* orthorhombic TaMoCN in Pmm2, start: r²SCAN: G₀W₀@r2SCAN quasiparticle weight Z at the Fermi level by G0W0 from r2SCAN 0.73, narrowing of the bands at the Fermi level by G0W0 from r2SCAN -6 %, occupied bandwidth by G0W0 from r2SCAN 8.64 eV